CaTi2Ga4 in I4/mmm, tetragonal by HSE -> formation energy from the elements -0.5 eV per atom